Calculated properties

We ran GFN1-xTB (tight binding) on WMo3S8 (Imm2, orthorhombic) and found that its calculated minimum direct band gap is 1.515 eV.